DFT results

Q: What does r2SCAN meta-GGA give for an Y atom occupying a Zr lattice site neighboring the H interstitial in monoclinic ZrO2 (P2_1/c) (in the q = 0 charge state) (remark: such values missed their lab check)?
A: The O 1s XPS binding energy shift from the pristine host (initial-state approximation, one atom 5.1 Å away from the defect center) is 0.18 eV.

Task: estimate the r2SCAN meta-GGA result for Os on Hf's site in monoclinic HfO2 (P21/c) (charge -2) (remark: such values missed their lab check).
Answer: O 1s XPS binding energy shift from the pristine host (initial-state approximation, one atom 2.0 Å away from the defect center) -0.12 eV, initial-state O 1s core-level binding-energy shift relative to the perfect crystal (single atom 2.1 Å from the defect center, lower value of the 2 inequivalent sites at that distance) -0.50 eV, initial-state chemical shift of the oxygen 1s binding energy, referenced to the perfect lattice, for the atom with the higher value of 2 distinct kinds lying 2.1 Å from the centre of the defect -0.02 eV, initial-state O 1s core-level binding-energy shift relative to the perfect crystal (single atom 2.2 Å from the defect center, lower value of the 2 inequivalent sites at that distance) -0.45 eV, initial-state chemical shift of the oxygen 1s binding energy, referenced to the perfect lattice, for the atom with the higher value of 2 distinct kinds lying 2.2 Å from the centre of the defect -0.19 eV and O 1s XPS binding energy shift from the pristine host (initial-state approximation, one atom 2.3 Å away from the defect center) -0.62 eV